Within r2SCAN, Te-site I (I_{Te}) in tetragonal GaSiTe4 (I-4, No. 82) (sublattice concentration 1/20) is found to have a substitution energy of -0.7 eV.
The (110) surface of NaAuC2 (P4/mmm) (5.3 Å film) was studied in r²SCAN+D3(BJ), where its valence band maximum below the vacuum level equals 5.7 eV.